Mg2TiNb2In (Amm2), 1 + 1 superlattice by PET-OMat-S (machine-learned potential) -> formation energy 0.2 eV per atom